With r²SCAN, we obtain for sulvanite (Cu3VS4) a mass per unit volume of 3.95 g/cm3, an energy relative to competing phases of -122 meV atom⁻¹ and a cohesive energy Ec of 4.24 eV/atom. When it is measured, the density is 3.92 g/cm³ (sulvanite, calculated from unit cell, X-ray).
With r²SCAN, we obtain for LaBiF6 [No. 38] a mass per unit volume of 6.90 g/cm3, an energy relative to competing phases of 22 meV atom⁻¹ and a cohesive energy Ec of 4.97 eV/atom.
With r2SCAN+rVV10, we obtain for Zn3Te2Se [No. 9] a mass per unit volume of 5.62 g/cm3, an energy relative to competing phases of 13 meV atom⁻¹ and a cohesive energy Ec of 2.75 eV/atom.
Calculations on Pd2Bi [No. 139] with r²SCAN yield a mass per unit volume of 12.54 g/cm3, an energy relative to competing phases of 31 meV atom⁻¹, a cohesive energy Ec of 3.72 eV/atom and a Fermi-level density of states of 0.39 per eV per atom.
Calculations on LiSc2Mg8 [No. 12] with r²SCAN yield a mass per unit volume of 1.96 g/cm3, an energy relative to competing phases of 26 meV atom⁻¹, a cohesive energy Ec of 2.13 eV/atom and a Fermi-level density of states of 0.60 per eV per atom.
With r²SCAN, we obtain for CaBi2Se4 [No. 166] a mass per unit volume of 6.27 g/cm3, an energy relative to competing phases of 17 meV atom⁻¹ and a cohesive energy Ec of 3.35 eV/atom.
Calculations on InGa2P3 [Imm2] with r2SCAN+rVV10 yield a mass per unit volume of 4.42 g/cm3, an energy relative to competing phases of 15 meV atom⁻¹ and a cohesive energy Ec of 3.67 eV/atom.
Calculations on Ho6TaO12 [No. 148] with r²SCAN yield a mass per unit volume of 8.96 g/cm3 and an energy relative to competing phases of 15 meV atom⁻¹.